Simulation summary

r²SCAN predicts that an O atom (bonded to 1 In and 2 Ga; 3.28 Å from the defect) at an O vacancy holding one H (charge +1; as H on metal; the missing O was bonded to 3 Ga; nearest metals Ga at 1.9 Å, Ga at 2.3 Å, Ga at 2.7 Å, Ga at 2.9 Å and Ga at 2.9 Å) in non-crystalline In-Ga oxide of metal composition In:Ga = 1:2 (remark: not checked against measurements; a learned potential made the glass; without the cell's charged background, about 0.2 eV higher per unit of positive charge; with the core hole its sign may differ) has a ΔEB(O 1s, initial state) with respect to the pristine-film O average of -0.84 eV and an O 1s binding energy shift without final-state effects, relative to the same atom in the absence of the defect of -0.01 eV. r²SCAN gives an O atom (bonded to 3 Ga; 3.64 Å from the defect) at an O vacancy with one H 3.9 Å away (charge -1; as H on metal; the missing O was bonded to 1 In, 2 Ga and 1 Zn; the metals nearest to the vacant site are Zn at 1.5 Å, Ga at 1.8 Å, Ga at 2.1 Å, Zn at 2.6 Å and In at 3.6 Å) in amorphous In-Ga-Zn oxide (In:Ga:Zn = 2:3:1) (remark: not checked against measurements; a learned potential made the glass; metals trap two of the electrons, and in HSE06 such forms are almost never as stable as charge +1; without the cell's charged background, about 0.2 eV higher per unit of positive charge; with the core hole its sign may differ) a ΔEB(O 1s, initial state) with respect to the pristine-film O average of 0.05 eV and an O 1s binding energy shift without final-state effects, relative to the same atom in the absence of the defect of -0.44 eV. r²SCAN gives an O atom (of a hydroxyl; neighbours Ga at 1.96 Å (which has 5 O), Ga at 2.20 Å (6 O), In at 2.34 Å (4 O); H at 0.970 Å; 0.97 Å from the defect) at interstitial H (charge -1; as a hydroxyl; nearest metals Ga at 2.3 Å, Ga at 2.7 Å, Ga at 2.7 Å, Ga at 2.7 Å and In at 2.8 Å) in non-crystalline In-Ga oxide of metal composition In:Ga = 1:5 (remark: not checked against measurements; a learned potential made the glass; metals trap two of the electrons, and in HSE06 such forms are almost never as stable as charge +1; includes a lasting rearrangement of the glass; without the cell's charged background, about 0.2 eV higher per unit of positive charge; with the core hole its sign may differ) a ΔEB(O 1s, initial state) with respect to the pristine-film O average of 0.63 eV and an O 1s binding energy shift without final-state effects, relative to the same atom in the absence of the defect of 0.63 eV. r²SCAN gives an O atom (neighbours Ga at 1.85 Å (which has 4 O), Ga at 1.87 Å (4 O), Ga at 1.97 Å (5 O)) (the lower in initial-state shift of 2 such) in non-crystalline Ga-Zn oxide of metal composition Ga:Zn = 2:1 (pristine structure from quench run 3) (remark: not checked against measurements; a learned potential made the glass) a ΔEB(O 1s, initial state) with respect to the pristine-film O average of 0.21 eV. r²SCAN predicts that an O atom (neighbours Ga at 1.84 Å (which has 4 O), Zn at 1.89 Å (4 O), Zn at 1.94 Å (4 O)) in amorphous Ga-Zn oxide (Ga:Zn = 1:2) (defect-free, quenched sample 5) (remark: not checked against measurements; a learned potential made the glass) has a ΔEB(O 1s, initial state) with respect to the pristine-film O average of 0.01 eV. r²SCAN gives an O atom (bonded to 2 In and 2 Zn; to 1 In and 2 Zn without the defect; 3.92 Å from the defect) at an O vacancy (charge +2; the missing O was bonded to 4 In; nearest metals In at 1.8 Å, In at 2.4 Å, In at 2.9 Å, In at 3.0 Å and Zn at 3.2 Å) in non-crystalline In-Zn oxide of metal composition In:Zn = 5:1 (remark: not checked against measurements; a learned potential made the glass; without the cell's charged background, about 0.2 eV higher per unit of positive charge; with the core hole its sign may differ) a ΔEB(O 1s, initial state) with respect to the pristine-film O average of 0.14 eV and an O 1s binding energy shift without final-state effects, relative to the same atom in the absence of the defect of 0.64 eV. r²SCAN gives an O atom (bonded to 2 In and 2 Zn; 2.72 Å from the defect) at interstitial H (charge +1; as a hydroxyl; nearest metals Zn at 2.5 Å, In at 2.6 Å, Zn at 2.6 Å, Zn at 2.6 Å and In at 3.0 Å) in non-crystalline In-Zn oxide of metal composition In:Zn = 1:2 (remark: not checked against measurements; a learned potential made the glass; includes a lasting rearrangement of the glass; without the cell's charged background, about 0.2 eV higher per unit of positive charge; with the core hole its sign may differ) a ΔEB(O 1s, initial state) with respect to the pristine-film O average of -0.10 eV and an O 1s binding energy shift without final-state effects, relative to the same atom in the absence of the defect of -0.21 eV. r²SCAN predicts that an O atom (bonded to 2 In and 1 Ga; 3.58 Å from the defect) at an O vacancy (charge +2; the missing O was bonded to 2 In and 1 Ga; nearest metals In at 2.0 Å, Ga at 2.1 Å, Ga at 2.5 Å, In at 2.7 Å and Ga at 3.3 Å) in amorphous InGaZnO₄ cooled from the melt at 3 K/ps (remark: not checked against measurements; a learned potential made the glass; without the cell's charged background, about 0.2 eV higher per unit of positive charge; with the core hole its sign may differ) has a ΔEB(O 1s, initial state) with respect to the pristine-film O average of -0.34 eV and an O 1s binding energy shift without final-state effects, relative to the same atom in the absence of the defect of -0.41 eV. r²SCAN gives an O atom (bonded to 4 Zn; 3.26 Å from the defect) at an O vacancy holding two H (charge 0; as two H on metals; the missing O was bonded to 4 Zn; nearest metals Zn at 2.0 Å, Zn at 2.1 Å, Zn at 2.4 Å, Zn at 2.8 Å and Zn at 2.9 Å) in amorphous Ga-Zn oxide (Ga:Zn = 1:5) (remark: not checked against measurements; a learned potential made the glass; includes a lasting rearrangement of the glass; with the core hole its sign may differ) a ΔEB(O 1s, initial state) with respect to the pristine-film O average of 0.06 eV and an O 1s binding energy shift without final-state effects, relative to the same atom in the absence of the defect of 0.03 eV. r²SCAN predicts that an O atom (neighbours In at 2.02 Å (which has 5 O), In at 2.05 Å (5 O), In at 2.19 Å (6 O); 2.14 Å from the defect) at an O vacancy (charge +2; the missing O was bonded to 4 In; nearest metals In at 2.3 Å, In at 2.3 Å, In at 2.5 Å, In at 2.7 Å and Ga at 3.8 Å) in non-crystalline In-Ga oxide of metal composition In:Ga = 2:1 (remark: not checked against measurements; a learned potential made the glass; without the cell's charged background, about 0.2 eV higher per unit of positive charge; with the core hole its sign may differ) has a ΔEB(O 1s, initial state) with respect to the pristine-film O average of -0.28 eV and an O 1s binding energy shift without final-state effects, relative to the same atom in the absence of the defect of -0.90 eV. r²SCAN predicts that an O atom (neighbours In at 2.08 Å (which has 5 O), In at 2.10 Å (4 O), In at 2.27 Å (4 O), In at 2.30 Å (5 O); 2.69 Å from the defect) at an O vacancy (charge 0; the missing O was bonded to 3 In and 1 Zn; nearest metals Zn at 1.5 Å, In at 2.1 Å, In at 2.1 Å, In at 2.6 Å and In at 3.5 Å) in amorphous In-Ga-Zn oxide (In:Ga:Zn = 2:1:1) (remark: not checked against measurements; a learned potential made the glass; it may ionize in a larger cell; with the core hole its sign may differ) has a ΔEB(O 1s, initial state) with respect to the pristine-film O average of 0.74 eV and an O 1s binding energy shift without final-state effects, relative to the same atom in the absence of the defect of 0.41 eV. r²SCAN predicts that an O atom (bonded to 1 In, 1 Ga and 1 Zn; 3.08 Å from the defect) at interstitial H (charge -1; as H on metal; nearest metals Zn at 1.8 Å, In at 1.9 Å, Ga at 2.6 Å, Ga at 3.0 Å and In at 3.0 Å) in non-crystalline In–Ga–Zn oxide with [In]:[Ga]:[Zn] = 3:2:1 (remark: not checked against measurements; a learned potential made the glass; usually not the lowest form at this charge; without the cell's charged background, about 0.2 eV higher per unit of positive charge; with the core hole its sign may differ) has a ΔEB(O 1s, initial state) with respect to the pristine-film O average of -0.31 eV and an O 1s binding energy shift without final-state effects, relative to the same atom in the absence of the defect of -0.04 eV. r²SCAN gives an O atom (bonded to 2 In and 2 Zn; 2.65 Å from the defect) at an O vacancy (charge 0; the missing O was bonded to 3 In and 1 Zn; nearest metals In at 1.2 Å, In at 2.2 Å, In at 2.4 Å, Zn at 2.6 Å and In at 3.6 Å) in non-crystalline In-Zn oxide of metal composition In:Zn = 2:1 (remark: not checked against measurements; a learned potential made the glass; it may ionize in a larger cell; with the core hole its sign may differ) a ΔEB(O 1s, initial state) with respect to the pristine-film O average of 0.29 eV and an O 1s binding energy shift without final-state effects, relative to the same atom in the absence of the defect of 0.16 eV. r²SCAN predicts that an O atom (bonded to 2 Ga and 2 Zn; 2.62 Å from the defect) at an O vacancy holding one H (charge +1; as H on metal; the missing O was bonded to 1 Ga and 3 Zn; nearest metals Ga at 1.8 Å, Zn at 2.0 Å, Zn at 2.3 Å, Zn at 2.8 Å and Ga at 3.4 Å) in non-crystalline In–Ga–Zn oxide with [In]:[Ga]:[Zn] = 1:3:6 (remark: not checked against measurements; a learned potential made the glass; without the cell's charged background, about 0.2 eV higher per unit of positive charge; with the core hole its sign may differ) has a ΔEB(O 1s, initial state) with respect to the pristine-film O average of 0.14 eV and an O 1s binding energy shift without final-state effects, relative to the same atom in the absence of the defect of 0.18 eV. r²SCAN gives an O atom (bonded to 3 In and 1 Zn; to 2 In and 1 Zn without the defect; 2.89 Å from the defect) at interstitial H (charge +1; as a hydroxyl; nearest metals Zn at 2.4 Å, Zn at 2.4 Å, Zn at 2.5 Å, In at 2.7 Å and Zn at 2.7 Å) in non-crystalline In-Zn oxide of metal composition In:Zn = 1:5 (remark: not checked against measurements; a learned potential made the glass; without the cell's charged background, about 0.2 eV higher per unit of positive charge; with the core hole its sign may differ) a ΔEB(O 1s, initial state) with respect to the pristine-film O average of -0.05 eV and an O 1s binding energy shift without final-state effects, relative to the same atom in the absence of the defect of 0.35 eV. r²SCAN predicts that an O atom (bonded to 3 Ga; 3.79 Å from the defect) at an O vacancy holding one H (charge +1; as H on metal; the missing O was bonded to 3 Ga; nearest metals Ga at 1.8 Å, Ga at 1.8 Å, Ga at 2.0 Å, Zn at 2.9 Å and Ga at 3.0 Å) in non-crystalline Ga-Zn oxide of metal composition Ga:Zn = 5:1 (remark: not checked against measurements; a learned potential made the glass; without the cell's charged background, about 0.2 eV higher per unit of positive charge; with the core hole its sign may differ) has a ΔEB(O 1s, initial state) with respect to the pristine-film O average of 0.13 eV and an O 1s binding energy shift without final-state effects, relative to the same atom in the absence of the defect of 0.14 eV.